Simulation summary

Q: What does r²SCAN give for Cu4S3 [P21212]?
A: The average volume per atom is 16 A^3/atom.

Q: What does r²SCAN give for Sr3Ca(O2)4 [I4/mcm]?
A: The calculated band gap is 3.3 eV.

Q: What does r²SCAN give for the (10-1) surface of K2Dy2Cu4Sc2S9 [C2/m]?
A: The γ_surf is 0.6 J m⁻².

Task: estimate the r2SCAN+U result for HfV15O40 [I4].
Answer: formation energy per atom -2.3 eV/atom

Task: estimate the r2SCAN+rVV10 result for the (101) TlAg2AlS4 surface [I-4] (remark: may be polar).
Answer: γ_surf 0.6 J m⁻²

Task: estimate the rev-vdW-DF2 result for W2Ge [P4/nmm].
Answer: average volume per atom 16 A^3/atom

Task: estimate the r²SCAN result for the (0001) surface of Na2BaTe2 [P-3m1].
Answer: γ_surf 0.2 J m⁻²

Task: estimate the r²SCAN result for the (116) V5Mn4Fe2 surface [I4/mmm].
Answer: γ_surf 2.6 J m⁻²

Q: What does r²SCAN give for Y4N2Te3 [C2/m]?
A: The ρ is 5.37 g/cm3, the E_compound − E_competing phases is 39 meV per atom and the cohesion energy is 5.44 eV/atom.

Q: What does r²SCAN give for the (001) layered perovskite Sr2MoO4 surface [I4/mmm]?
A: The γ_surf is 0.9 J m⁻².

Task: estimate the r2SCAN+rVV10 result for Sc4AlZrN4 [P63/mmc].
Answer: formation energy per atom -1.8 eV/atom

Q: What does r2SCAN+rVV10 give for KNH2 [P21/m]?
A: The self-trapping energy for holes is 0.61 eV and the hole polaron level above the VBM is 1.67 eV.